Calculated properties

Compound, Symmetry, Theory, "Near-Fermi-level density of states (DOS, window half-width ≈ 0.2 eV) [states/eV per atom]"
Y4ZnSi3, P4/mmm, rSCAN, 0.731